HgFe$_{4}$Ta [F$\bar{4}$3m], with the lattice vectors of TaFe$_{4}$Zn by r2SCAN meta-GGA => elastic modulus C$_{44}$ 129.7 GPa, largest atomic spin magnetic moment 2.238 Bohr magnetons, Poisson's ratio (Voigt–Reuss–Hill average) 0.281, polycrystalline longitudinal sound velocity 5.325 km s⁻¹, S-wave velocity of the polycrystalline material 2.939 km s⁻¹, θ$_{D}$^el 417.7 K